rev-vdW-DF2 run on Au2InSb (#123) (remark: doubtful: it includes the strain energy of another functional's geometry) finished: heat of formation = -0.1 eV per atom
r2SCAN meta-GGA run on Mg9Si5 (P63/m) finished: heat of formation = -0.1 eV per atom
DFT-LDA run on Ni3PdFe5Mn (#99) (remark: doubtful: it includes the strain energy of another functional's geometry) finished: heat of formation = 0.1 eV per atom
AM05 run on ordered Ba0.5Sr1.5RhH5 (#25) (remark: doubtful: it includes the strain energy of another functional's geometry) finished: heat of formation = -0.6 eV per atom
PET-OMat-S (machine-learned potential) run on RhIr9Nb2 (#123) finished: heat of formation = -0.4 eV per atom
SCAN+rVV10 run on Ti6CN3 (#11) (remark: doubtful: it includes the strain energy of another functional's geometry) finished: heat of formation = -1.5 eV per atom
DFT (PBEsol) run on In8Se (I4/mmm) finished: heat of formation = 0.0 eV per atom
rev-vdW-DF2 run on ordered Hf2TiSi1.5Ge0.5 (#8) (remark: doubtful: it includes the strain energy of another functional's geometry) finished: heat of formation = -0.7 eV per atom
r2SCAN+SOC run on AlZn2AgLa4 (#166) (remark: doubtful: it includes the strain energy of another functional's geometry) finished: heat of formation = -0.3 eV per atom
DFT (PBEsol) run on Nb2TiAs (#82) finished: heat of formation = -0.6 eV per atom
HSE06 hybrid DFT run on AgRb5O2S (#123) (remark: doubtful: it includes the strain energy of another functional's geometry) finished: heat of formation = -0.9 eV per atom
HSE06 hybrid DFT run on IrTi3 (#71) (remark: doubtful: it includes the strain energy of another functional's geometry) finished: heat of formation = -0.6 eV per atom
r2SCAN+rVV10+SOC run on Pb2CdSe2Te (Immm) (remark: doubtful: it includes the strain energy of another functional's geometry) finished: heat of formation = -0.5 eV per atom
HSE06 hybrid DFT run on GaIn5Y6 (#65) (remark: doubtful: it includes the strain energy of another functional's geometry) finished: heat of formation = -0.6 eV per atom
r2SCAN+rVV10 run on SrGe2I5Br (#8) finished: heat of formation = -1.1 eV per atom
r2SCAN meta-GGA run on Bi3SbTe2 (#15) (remark: doubtful: it relaxed to a cell whose proportions differ from the given one's by over 8%) finished: heat of formation = 0.0 eV per atom